Simulation summary

Task: estimate the LDA (VWN) result for FeMg4Nb4Ni4Ru3 (P-43m, cubic) (remark: doubtful: it includes the strain energy of another functional's geometry).
Answer: mixing energy relative to MgNbRuNi and MgNbFeNi in the F-43m structure 1.836 meV atom⁻¹